* TlScO2 in R-3m, no spin: r2SCAN+rVV10 volume 14.4 Å³/atom
* lithium hafnate in C2/c: r²SCAN mass per unit volume 6.70 g/cm^3, ΔE vs. competing phases -23 meV/atom, cohesive energy of the solid 6.01 eV per atom; vs experiment: Li2HfO3 (Cc): density = 6.54 g/cm³ (directly measured, not X-ray density)
* RaAgF6 in P-1: r2SCAN+rVV10 mass per unit volume 6.30 g/cm^3, ΔE vs. competing phases -60 meV/atom, cohesive energy of the solid 3.55 eV per atom
* Mn2OCl2 in Fdd2: HSE06 maximum local magnetic moment 4.08 Bohr magnetons, net magnetization 0.00 T, energy of the lowest non-ferromagnetic order relative to the ferromagnetic state -72 meV per magnetic atom
* BaYCuMnO5 in P4/nmm: r²SCAN maximum local magnetic moment 2.82 Bohr magnetons, net magnetization 0.31 T, magnitude of the spin polarisation P at the Fermi energy 100 %, energy of the lowest non-ferromagnetic order relative to the ferromagnetic state 45 meV per magnetic atom
* Pd2Sb in P21/m, no spin: r²SCAN volume 17.6 Å³/atom
* KRuP in P213: r2SCAN+rVV10 formation energy from the elements -0.13 eV per atom
* LiCoN in Pnma: r²SCAN mass per unit volume 4.39 g/cm^3, ΔE vs. competing phases 14 meV/atom, cohesive energy of the solid 3.95 eV per atom